First-principles data

gallium monotelluride, nanosheet by DFT (PBE) => lowest optical phonon at the zone centre (negative if imaginary) 43.28 cm⁻¹